First-principles data

1. YCo2B2 (space group Fddd, No. 70): r2SCAN magnetic moment 0.00 μ_B/atom
2. YCrAc2O6 (space group P2_1/c, No. 14): r2SCAN+U theoretical density 8.13 g/cc, decomposition energy (negative if stable) 40 meV atom⁻¹
3. La4BiO4Cl (space group Cmmm): r2SCAN+rVV10 magnetic moment 0.00 μ_B/atom
4. chalcopyrite CuGaS2 (space group I-42d, No. 122): r2SCAN+rVV10 calculated band gap volume deformation potential -5.51 eV, band gap pressure coefficient 61.6 meV per GPa, calculated derivative of the smallest direct bandgap with respect to ln V -5.51 eV
5. Ba2PbGeO6 (space group Fm-3m, No. 225), spin-paired calculation: PBE V/N 14.3 Å³/atom
6. double perovskite La2FeCrO6 (space group P2_1/c, No. 14): r2SCAN+rVV10 formation enthalpy -3.05 eV per atom
7. CsCoO2 (space group Pna21), double counting: following, kelvin: 600: PBEsol+DMFT at 600 K magnetic-ion contribution to the states at the poorer edge of the DMFT gap (0 if there is no gap or a wide band sets it) 78 %
8. Cs2ZnPdF6 (space group Fm-3m, No. 225): r2SCAN+rVV10, Reuss's bound at 300 K bulk modulus in the Reuss approximation at room temperature from the r2SCAN meta-GGA 75 GPa
9. Mg4Ni6SiP (space group R-3m): PBEsol isochoric thermal pressure coefficient γV at room temperature calculated with PBEsol 5.05 MPa/K
10. Ti2RuIr2Sn2 (space group R3m): PBE theoretical density 11.12 g/cc, decomposition energy (negative if stable) -54 meV atom⁻¹, E_coh 6.11 eV per atom
11. Ag3F8 (space group P-1): HSE06 calculated E_gap 2.25 eV
12. U2NSe2 (space group Pnma, No. 62): r2SCAN+rVV10 magnetic moment 1.00 μ_B/atom
13. CuMnSe2 (space group Pna2_1, No. 33): r2SCAN+rVV10 magnetic moment 1.00 μ_B/atom
14. KClF2 (space group P4/mmm, No. 123): HSE06 calculated direct gap Eg^dir 4.33 eV
15. W9In (space group P4/mmm, No. 123): r2SCAN magnetic moment 0.00 μ_B/atom
16. Ni2Be2B3 (space group C2/c): PBE V/N 7.6 Å³/atom